Calculated properties

crystal  space group  functional  result
Ba4Zn3In  I4/mmm  r2SCAN meta-GGA  ε″ (interband, 3 eV) 3.4; ε″ (interband, 5 eV) 3.0
Ca4PtAg3  P4/mmm  r2SCAN meta-GGA  ε″ (interband, 0.5 eV) 14; ε″ (interband, 0.75 eV) 6.2; ε″ (interband, 1 eV) 7.1; ε″ (interband, 1.25 eV) 14; ε″ (interband, 1.5 eV) 18; ε″ (interband, 2 eV) 8.7
La2IrAu3Al4  P-4m2  r2SCAN meta-GGA  ε″ (interband, 3 eV) 7.8; ε″ (interband, 5 eV) 8.1
CuAu3In  Pmmn, No. 59  r2SCAN meta-GGA  ε″ (interband, 3 eV) 8.3; ε″ (interband, 5 eV) 4.7